According to HISS, In₂GeO (#122) has a calculated E_gap of 0.00 eV.
According to HSE, Ag₂PdSn (#38) (in the unit cell of Ag₂InSn) has a calculated E_gap of 0.00 eV.
At the HSE12s+SOC level, BaCaSb (#129) shows a calculated E_gap of 0.00 eV.
At the HSE level, Ba₂SbBr (#123) (in the unit cell of Sr₂SbBr) shows a calculated E_gap of 0.00 eV.
According to LDA, KBrCl₂ (#166) (under +1.5% shear between [1-100] and [0001]) has a calculated E_gap of 2.07 eV.
At the rVV10 level, Co2NiAl3 (C2/m) shows a calculated E_gap of 0.00 eV.
According to HSE03, Fr2AgGaF6 (Fm-3m) (+1.5% biaxial strain in the (111) plane) has a calculated E_gap of 4.58 eV.
According to GGA-PBEsol, ordered Sn₀.₂₅Ge₀.₅Si₀.₂₅O₂ (#12) has a calculated E_gap of 1.83 eV.
According to HISS, PbTiF6 (Fm-3m) (-3% uniaxial strain along [001]) has a calculated E_gap of 5.79 eV.
At the PBEsol0 level, Cd4Hg2S4TeSe (P1) (+1.5% biaxial strain in the (001) plane) shows a calculated E_gap of 1.65 eV.
At the HISS+SOC level, cubic perovskite RbTaO₃ (in the unit cell of KTaO₃) shows a calculated E_gap of 4.12 eV.
At the GGA-PBEsol level, In2GaN3 (P-3m1) (on the lattice of Sc2GaN3) shows a calculated E_gap of 0.82 eV.